First-principles data

Calculations on a t-HfO2 (110) slab in vacuum (P42/nmc, 6 cation layers) (indexed on a 3.6 × 3.6 × 5.2 Å cell, with 4 H2O taken up on each face per 26 Å² cell) with r2SCAN+rVV10 (remark: not checked against measurements; some molecules are loosely bound and turn easily; sensitive to the arrangement of H; the k-mesh can miss a band edge) yield a mean ionization potential (IP) of the top and bottom surfaces of 6.52 eV, an electron affinity E_vac − EC (avg. of both sides) of 1.35 eV and a theoretical band-gap energy (counting any surface states) of 5.17 eV. Calculations on the C-C pair (interstitial C) in elemental rhodium (Fm-3m) (108-site supercell, 4.67 Å apart, sharing no host neighbours, each C beside 6 Rh) with PBEsol on rescaled r2SCAN geometries (remark: not checked against measurements) yield an E_bind (> 0 attractive, < 0 repulsive) of -0.031 eV. With r2SCAN+rVV10, we obtain for the etch step (*O)2Si(OH)2 + H2O(g) + NH3(g) → (*O)Si(OH)3 + *OH + NH3(g) (H2O breaking the Si-O back bond, with NH3 as the proton's relay; once the site has reacted with 1 H2O) on α-cristobalite SiO2(101) surface with 4.9 single silanols/nm² (1.63 nm² cell) (remark: not checked against measurements) a total adsorption energy of the two co-adsorbed reactants (negative for exothermic adsorption) of -1.38 eV, a ΔE (separated reactants → separated products) of -0.14 eV, an energy of reaction for the most favourable site examined, with reactants and products at infinite separation of -0.38 eV and a reaction energy ΔEr (free reactants to adsorbed products, desorption excluded) of -0.91 eV. Calculations on slip by [100] on (001) in Ni2Si (Pnma) (between atomic planes 0.64 Å apart, axes b < a < c) with PBEsol on r2SCAN geometries (remark: not checked against measurements) yield an unstable stacking energy, atoms relaxed only perpendicular to the fault plane of 1520 mJ/m². With LDA, we obtain for La/Sc co-substituted Sr2TiO4 (Ruddlesden-Popper phase, 2 La replacing Sr and 2 Sc replacing Ti in 4 f.u.) (lowest arrangement found, stress-free, space group Pc, the ideal Ruddlesden-Popper cell's axes a ≤ b) (remark: the same calculation in PBEsol on the r2SCAN+rVV10 structure missed its lab check) an a-axis high-frequency permittivity ε∞ of 4.75, an ion-clamped dielectric constant along b of 4.75 and a cc component of the high-frequency dielectric tensor ε∞ of 4.67. With ωB97X-D3(BJ), we obtain for the insertion reaction SiH4 + SiH2 → Si2H6 in the gas phase a partial charge on the reaction-site silicon of the product (Hirshfeld) of 0.20 e. Calculations on a freestanding (100)-oriented ZrO2 thin film 4 cation layers thick, cut from the ferroelectric orthorhombic Pca2_1 phase (polar axis c, with 2 H2O taken up on each face per 26 Å² cell) with PBEsol on r2SCAN+rVV10 geometries (remark: the same calculation in r2SCAN+rVV10 missed its lab check) yield a γ_surf (mean of both faces, relative to the crystal and free H2O at 0 K) of -0.19 J m⁻² and an E_ads per H2O on the clean slab (negative if exothermic) of -1.581 eV. With r2SCAN+rVV10, we obtain for H2S adsorbed on bare Cu(100) (coverage 0.99 per nm², intact) a Bader charge on the adsorbate (net, positive for electron loss) of 0.08 e and a ΔΦ of -0.58 eV. With LAK + Landauer transport, we obtain for Mg at the (10-12)[1-210] symmetric tilt grain boundary in hcp Ru (substituting for Ru, 2.92 solute atoms per nm²) (remark: the same calculation in r2SCAN missed its lab check on pure metals' clean boundaries; may not be converged) a ΔγGB (specific resistance change from the clean GB) of 0.074 fΩ m², a resistance-area product of 0.624 fΩ m², an average reflection probability R of 52.1 % and a ballistic Landauer conductance per unit area of 0.8355 ×10¹⁵ S/m². Calculations on the reaction SiH3(NiPr2) → SiH2(NiPr2)* + H* (SiH3(NiPr2) = (diisopropylamino)silane) at a full inhibitor layer of aniline (bound by aniline → C6H6N* + ½ H2; 2.6 per nm²) on bare molybdenum(110) (1.54 nm² cell) with rev-vdW-DF2//r2SCAN+rVV10 (remark: not checked against measurements; a product has no bond to the surface, and might desorb; other bonds change too) yield a reaction energy from the separated reactants to the adsorbed products of -1.02 eV. Calculations on Ir at an Ta site in a-Ta39Al14N47 (mean over sites) with r2SCAN (remark: not checked against measurements; a learned potential made the glass) yield an E_f of the substitutional defect relative to bulk Ir and bulk Ta of 2.21 eV. Calculations on a substitutional tin impurity (Sn_C) in carbon (Fd-3m) with HSE06 yield a minimum Sn–C interatomic distance in charge state +1 of 1.87 Å and a distance of the Sn atom from the lattice site, charge +1 of 0.01 Å. With HSE06, we obtain for V_O near the Al2O3/4H-SiC(0001) interface (5.3 Å into the amorphous Al2O3 from interface 2, the C face, (000-1), of 4H-SiC against Al2O3, at a site bonded to 3 Al) (remark: one site in one model; a metastable level; a lower structure may be missing; this method missed its lab check) an Et − Ev (+2/+1), 4H-SiC of 2.67 eV, a (+2/+1) level below EC of 4H-SiC of 0.46 eV, a Fermi level above the amorphous Al2O3 VBM at which charge states +2 and +1 have equal formation energy of 4.64 eV and a depth of the (+2/+1) defect level below the conduction band edge of amorphous Al2O3 of 0.80 eV. With r2SCAN+rVV10 with PBEsol's Born charges and ε∞, we obtain for TiO2 in the rutile structure ((101) film strained 50% of the way to the lattice of SnO2, space group P1, the ideal rutile cell's axes, single domain at 0 K and fixed strain) (remark: this method missed its lab check; its symmetry isn't settled; undoped rutile TiO2 comes out much too soft) a lowest principal value of the static dielectric constant κ of 140, a principal static dielectric constant ε2 (ε1 ≤ ε2 ≤ ε3) of 172 and a largest principal static dielectric constant of 451. Calculations on TS(MoBr4 + H2 → MoH2Br4, gas-phase oxidative addition) (singlet path) with ωB97X-D3(BJ) yield a breaking H–H bond length of 2.55 Å, a Mayer bond order of the breaking H-H bond of 0.00, a Mo-H distance (forming bond) of 1.63 Å and a Mayer bond order of the forming Mo-H bond of 0.88. Calculations on the bcc Mo(110) / 3 atomic planes of N-terminated rock-salt TiN(111) / bcc W(110) junction (listed from the bottom up, matched at 10:9:10 surface cells, strained by up to 1.1%, close-packed rows parallel) with PBEsol+SOC + Landauer transport (remark: the same calculation in r2SCAN missed its lab check on sharp joins of pure metals; an idealized interface) yield a resistance-area product of 2.64 fΩ m², a mean electron reflection probability for incidence from the lower Mo of 77.1 %, a mean electron reflectance for downward incidence from the upper W of 64.5 % and a ballistic Landauer conductance per unit area of 0.2681 ×10¹⁵ S/m². Calculations on CaSi (Cmcm) (0.2 at.% excess Si) with RPBE + dilute-defect thermodynamics (remark: the same calculation in r2SCAN missed its lab check on diffusion in compounds; a lower path may exist) yield an effective activation energy for Si vacancy-mediated diffusion along the a axis at 300 °C (formation + migration) of 5.41 eV, a Q_eff ∥ a (300 °C, Ca antisite-vacancy pair, formation + migration) of 8.85 eV, a Q_eff ∥ a (300 °C, Si antisite-vacancy pair, formation + migration) of 0.90 eV, an effective activation energy for divacancy-mediated diffusion along the a axis at 300 °C (formation + migration) of 4.03 eV and an apparent activation energy of a-axis diffusion by the Si interstitial mechanism at 300 °C, including defect formation and migration of 1.83 eV. With r2SCAN-D4//ωB97X-D3(BJ), we obtain for gaseous ReF5 (remark: the singlet is spin-contaminated, so the true gap may be twice this; strong spin-orbit coupling is left out) a singlet–triplet energy difference (singlet minus triplet) of 42.0 kJ/mol. With rev-vdW-DF2, we obtain for H2O on the Al/Ni-terminated (110) surface of NiAl at an initial O coverage of 10.7 atoms nm⁻² (0.94 nm² cell) (remark: the surface itself rearranges) a nearest surface Al distance from adsorbate O of 1.96 Å and an internal O-H bond length of the adsorbate of 0.98 Å. With LDA on r2SCAN+rVV10 geometries, we obtain for a short-circuited TiN(001)/KNbO3(001)/TiN(001) heterostructure with KNbO3 in the tetragonal P4mm phase (17 cation planes thick, ending in NbO2, rock-salt TiN strained to fit the film, abrupt single-domain model) (remark: not checked against measurements; the electrode is strained by up to 6.0%; sensitive to the k-mesh; carriers spilled into the film in r2SCAN+rVV10, so barriers and fields reflect a pinned band edge, not the interface) a through-thickness electric field in the film (positive along P, negative against it) of -0.1 MV/cm. Calculations on Cu on Hf's site in HfB2 (P6/mmm) with r2SCAN (remark: not checked against measurements; may not be converged with the cell's size) yield an E_sol(Cu), μ_Cu = E_bulk(Cu), μ_Hf = E_bulk(Hf) of 4.82 eV. With RPBE//rev-vdW-DF2, we obtain for the reaction cyclo[CH(SiH2)CHCHCHCH]* → (Cp)* + SiH2* on Si-terminated NiSi2(111) (remark: not checked against measurements) a reaction energy for separately adsorbed reactants and products of 0.22 eV. With LAK on r2SCAN geometries, we obtain for 3C-SiC (space group F-43m) doped with 1.5×10²¹ cm⁻³ Te occupying 3.12% of the Si sites (periodic array of neutral dopants, at the undoped r2SCAN lattice, site symmetry -43m, no spin-orbit coupling) (remark: the same calculation in HSE06 missed its lab check; another form is close in energy, and other methods may prefer it) an optical effective mass of the undoped host in the rigid-band approximation at the same electron concentration of 0.419 m0 and a bare plasma energy for the same number of electrons in the rigid bands of the undoped host of 3.15 eV. Calculations on a substitutional nitrogen impurity (N_O) in amorphous InGaZnO4 prepared by melt quenching at 3 K/ps (charge 0, with N bonded to In at 2.10 Å, In at 2.13 Å, In at 2.14 Å) with r2SCAN (remark: a learned potential made the glass) yield an atoms-in-molecules (AIM) charge on that nitrogen atom of -1.10 e.